Computed values

CuLaSe3Sr [P21/m] by optB88-vdW (remark: doubtful: it includes the strain energy of another functional's geometry) → ΔHf -1.7 eV per atom
Al3Pt3Ti2 [Pmmn] by PET-OMAD-S (machine-learned potential) → bulk elastic modulus 154 GPa
PbGe3STe2Se [Cm] by GGA-PBEsol → ΔHf -0.2 eV per atom
Fe2MnSi [Fm-3m], Ag-for-Mn substitution (Ag_{Mn}), site fraction 1/8 by r²SCAN (remark: doubtful) → mean density of states in a window of roughly ±0.4 eV centred on EF 0.670 states/eV per atom, electron spin polarization in an energy window around EF 53.21 %, net spin magnetization integrated over the cell 24 Bohr magnetons, largest atomic spin magnetic moment 2.770 Bohr magnetons
InS (indium monosulfide) [Pnnm], Ti-for-In substitution (Ti_{In}), with 25% titanium by WC → calculated energy gap between occupied and unoccupied states 0.000 eV
ScHf2Zr3N6 [C2/m], (010) surface, 14.4 Å film by HSE → calculated band-gap energy 0.0 eV
BrI3K2Te [Fmm2] by r²SCAN → bulk elastic modulus 10 GPa
Mg5MnPt6 [Immm], (001) surface, 6.2 Å film by PBEsol+DMFT → maximum long-time d-shell magnetic moment in the paramagnetic phase 3.914 Bohr magnetons, largest instantaneous d-shell magnetic moment 4.012 Bohr magnetons